We ran GGA-PBEsol on Sm6IrO12 in R-3, No. 148 (in the La6IrO12 lattice) and found that its density of states within about 0.4 eV of the Fermi energy is 2.241 states/eV per atom, its spin polarisation near the Fermi level is 82.41 % and its largest on-site spin moment is 4.982 μB.
We ran r²SCAN on Ag4Ni in C2/m, No. 12 and found that its density of states within about 0.4 eV of the Fermi energy is 0.531 states/eV per atom.
We ran r²SCAN on IrRh in R-3m, No. 166 and found that its density of states within about 0.4 eV of the Fermi energy is 1.129 states/eV per atom.
When CoMn in Pm-3m, No. 221 is calculated with vdW-DF-cx, the density of states within about 0.4 eV of the Fermi energy is 0.919 states/eV per atom, the spin polarisation near the Fermi level is 74.28 % and the largest on-site spin moment is 2.799 μB.
We ran GGA-PBEsol on Pd2AuZn in Cmmm and found that its density of states within about 0.4 eV of the Fermi energy is 0.298 states/eV per atom.
We ran GGA-PBEsol on ScIn2S4 in Imma, No. 74 and found that its density of states within about 0.4 eV of the Fermi energy is 0.399 states/eV per atom, its arithmetic mean of the Voigt and Reuss shear moduli is 16.14 GPa, its E_Hill is 44.63 GPa, its Hill-averaged Poisson ratio is 0.382, its longitudinal sound velocity vl (polycrystalline) is 4.498 km/s and its polycrystalline shear wave velocity is 1.964 km/s.
When NiCuSn2 in P-3m1, No. 164 is calculated with GGA-PBEsol, the density of states within about 0.4 eV of the Fermi energy is 0.430 states/eV per atom.
When TaNi6Si4 in P-6m2, No. 187 is calculated with LDA, the density of states within about 0.4 eV of the Fermi energy is 0.459 states/eV per atom.